Simulation summary

TiTa3NbC4 [Cm, no. 8]
functional: HSE06
remark: doubtful: it includes the strain energy of another functional's geometry
mixing energy relative to TiNb4C4 and TiTa4C4 in the I4/m structure: -1.976 meV/atom

TiTa2Nb2C4 [Cm, no. 8]
functional: OFR2
remark: doubtful: it includes the strain energy of another functional's geometry
mixing energy relative to TiNb4C4 and TiTa4C4 in the I4/m structure: -2.409 meV/atom